According to RPBE on r2SCAN geometries, an added Zr atom in a-TiSi (relaxed from the largest voids, site-averaged) (remark: the same calculation in r2SCAN missed its lab check; a learned potential made the glass; single hops understate the barrier to diffusion) has a barrier of the easiest single hop of 2.32 eV and a solution energy at the easiest hop's saddle (against bulk Zr) of 1.83 eV.
At the r2SCAN ΔSCF on r2SCAN+rVV10 geometries level, a surface Cu atom (bonded to H and O, and to Si of the adsorbate; 0.6 Å below the adsorbate-free surface's top heavy atom) beside reacted SiH4 (split into SiH3 (on Cu and O) and H (on Cu)) on pristine Cu2O (111) facet (surface concentration Γ = 0.81 nm⁻²) (remark: its lab check passed, but had no case like this; another termination may be more stable; the surface is metastable, as it has a lower form; includes a rearrangement of the slab; its calibration, in a metal, may not carry over; other products may be lower; less sure for a transition metal in a compound) shows a core-level Cu 2p3/2 binding energy (from the vacuum level of the adsorbate-free surface, calibrated to one measured line) of 938.10 eV.
According to B2GP-PLYP-D3(BJ)//ωB97X-D3(BJ), the gas-phase dissociative electron attachment e⁻ + TeMe(OtBu) → Te(OtBu) + CH3⁻ (remark: not checked against measurements) has a thermochemical threshold energy at 0 K of 2.21 eV.
At the HSE06 on r2SCAN geometries level, an O atom (bonded to 3 In and 1 Zn; 3.55 Å from the defect) at an O vacancy (charge +2; the missing O was bonded to 2 In and 1 Ga; nearest metals In at 2.0 Å, Ga at 2.1 Å, In at 2.7 Å, Zn at 3.1 Å and Ga at 3.1 Å) in a-InGaZnO (In:Ga:Zn = 4:1:1) (remark: such values missed their lab check; a learned potential made the glass) shows a quadrupole coupling C_Q of ¹⁷O of -3.14 MHz.